Computed values

## TiMnPtAl [F4̄3m, no. 216]
rSCAN results
electron effective mass m*: 0.89 m0

## PdAuAg₂Si₆ [P2, no. 3]
PBEsol results
DOS near E_F (about ±0.2 eV): 0.357 states/eV per atom

## SnGeO₄ [Cmmm, no. 65]
PBEsol results
G_Hill: 105.2 GPa
E_VRH: 270.5 GPa
ν_H: 0.286
v_L (polycrystal): 7.320 km s⁻¹
transverse wave speed c_T in a polycrystalline solid: 4.008 km s⁻¹

## PbCu3InS4 [Ama2]
PET-OMat-S (machine-learned potential) results
lowest q = 0 optical phonon frequency ν_opt (minus sign if imaginary): -35.04 cm⁻¹

## SrTaO₂ [C2/m, no. 12], constrained to the CaTaO₂ lattice
r²SCAN+rVV10 results
remark: doubtful
average electron speed at the Fermi level: 6.406 10⁵ m/s

## NaGaBi [C2/m, no. 12]
PET-OMat-S (machine-learned potential) results
lowest q = 0 optical phonon frequency ν_opt (minus sign if imaginary): 39.34 cm⁻¹

## InAlPAs [P3m1, no. 156]
r2SCAN results
calculated minimum vertical band gap: 1.340 eV

## CsPbI₂Br [Pmmm, no. 47]
r2SCAN results
enthalpy of formation: -1.4 eV/atom

## Al3GaNPAs2 [Cm]
PET-OMAD-S+D3(BJ) (machine-learned potential) results
volume: 18 Å3/atom

## BaSrAl₄Te₄Se₄ [C222, no. 21]
HSE06 results
calculated density: 4.323 g/cm^3
avg. NN distance r_NN: 2.609 angstrom
lattice constant a: 6.509 angstrom
lattice constant b: 11.69 angstrom
lattice parameter c: 11.71 angstrom
mean distance between the tellurium site and the 2 closest atoms: 2.629 angstrom

## Ba₂SrTi₃O₉ [Amm2, no. 38], (010) biaxial strain, ε = -4.5%
MACE-MPA-0 (machine-learned potential) results
E(ε) − E(0): 58.42 meV per atom
average in-plane stress (tensile positive): -17.54 GPa

## MgLaCu₂Sb₂ [P3̄m1, no. 164]
HSE06 results
calculated energy band gap: 0.0 eV

## Ti₆PdSn [P3̄, no. 147]
BEEF-vdW results
remark: doubtful: it includes the strain energy of another functional's geometry
enthalpy of formation: -0.3 eV/atom

## ThRhAs [F4̄3m, no. 216], constrained to the ThRhSb lattice
r2SCAN results
remark: doubtful: the gap is so narrow that the bands may be inverted
m_h* (harmonic average over directions): 0.138 m0

## ZnPbTi₄N₂ [P6̄m2, no. 187]
PBEsol results
DOS near E_F (about ±0.2 eV): 0.600 states/eV per atom

## LiLu₂FeO₆ [R3̄, no. 148], ↑↑ spin arrangement
r2SCAN results
total magnetic moment per atom: 0.3 Bohr magnetons per atom